First-principles data

Compound & Space group & System & Theory & Remark & Electron work function [eV] & experiment \\
\hline
titanium nitride & Fm$\bar{3}$m & (375) slab, unreconstructed, vicinal to Ti-ended (111), lowest-energy edge termination in PBEsol at midway chemical potentials, whose least coordinated atom is Ti with 3 neighbours, with 1 more N atom per period than the crystal and its terraces would have & LDA on rescaled PBEsol geometries & not checked against measurements & 4.1 & TiN (Fm-3m): work function 4.5 eV (approximate value) \\